r2SCAN+rVV10 run on HCl-covered GaAs(110) (6.7 HCl/nm², initially bare), 1.35 nm² surface cell (remark: a rebuilt layer, which a real surface needn't reach; from a provisional projection) finished: bond-averaged H-As ICOHP for added H atoms with As coordination number 1 = -6.21 eV, average covalent bond order ICOBI between H and As for newly added H bonded to 1 As = 0.94